Be4SiGe3P2Sb2As4 in P1 / HSE06 (remark: doubtful: it includes the strain energy of another functional's geometry) / energy of mixing from Be2Ge2PSbAs2 and Be2Si2PSbAs2 in the P1 structure 0.464 meV/atom
intermetallic Pd8Sn3Pb in Pm / PET-MAD-S 1.6 (machine-learned potential) / shear modulus (Hill average) 24.66 GPa / Young's modulus (Hill average) 69.03 GPa / highest zone-centre vibration of the computed cell 186.2 cm⁻¹ / energy of mixing from Pd2Sn and Pd2Pb in the Pnma structure 4.456 meV/atom / Poisson's ratio (Hill average) 0.399 / longitudinal speed of sound in a polycrystal 3.591 km/s
InGa2Al3Sb6 in R3 / PET-OMAD-S+D3(BJ) (machine-learned potential) / formation energy -0.03 eV/atom
intermetallic HfAg in P4/nmm, (001) surface, 13.1 Å film / r²SCAN / mean distance to the nearest neighbour 2.860 Å / distance between the film's outermost nuclei 11.09 Å / shortest distance between two atoms 2.838 Å